interstitial H at the Σ5 (310)[001] symmetric tilt grain boundary in rock-salt TiN, most stable site, one solute atom per 0.57 nm² | DFT (r2SCAN) | shortest H-Ti distance from the solute 1.73 Å | shortest H-N distance from the solute 2.10 Å | Bader charge of the H solute -0.57 e | Voronoi atomic volume of segregated H 9.2 Å³